{"compound": "ZrRu2Si2", "space_group": "I4/mmm, #139", "system": "lattice parameters set to ZrNi2Si2 values", "method": "r2SCAN meta-GGA", "ρλ product along [001] [10⁻¹⁶ Ω m²]": 6.613}
{"compound": "ZrIr2In", "space_group": "P4/mmm, #123", "method": "r2SCAN meta-GGA", "ρλ product along [001] [10⁻¹⁶ Ω m²]": 6.694}